DFT results

Q: What does r²SCAN+rVV10 give for the etch step (*Si)SiH2Cl + HF(g) → *SiH + SiH2ClF(g) (HF breaking the last Si-Si back bond) on H-terminated Si(111) with one H per top-layer Si atom (1.15 nm² cell)?
A: The change in zero-point energy from the adsorbed state to the transition state is -0.10 eV, the zero-point correction to the apparent activation barrier, measured from the separated reactants is -0.05 eV, the ΔZPE_ads (before reaction) is 0.05 eV and the zero-point vibrational energy correction to the overall reaction energy, separated reactants to separated products is 0.02 eV.

Q: What does r²SCAN+rVV10 give for the reaction O-H* + SiMe3(NC4H8) → O-SiMe2(NC4H8)* + CH4 (first ligand exchange) on hydroxylated (101) surface of α-cristobalite SiO2, 4.9 OH nm⁻², all single silanols (1.63 nm² cell)?
A: The ΔE_ZPE of the intrinsic activation barrier (adsorbed state → TS) is -0.03 eV, the ΔZPE of the transition state relative to the separated reactants is -0.03 eV, the zero-point vibrational energy (ZPVE) correction to the adsorption energy of the reactant before it reacts is 0.00 eV and the zero-point vibrational energy (ZPVE) correction to the reaction energy between separated reactants and separated products is -0.03 eV.